DFT results

Within GFN1-xTB (tight binding), Sn2SiGe in P-4m2 is found to have a mixing enthalpy with respect to P-4m2 SiGe3 and P-4m2 Sn3Si of -105.7 meV/atom.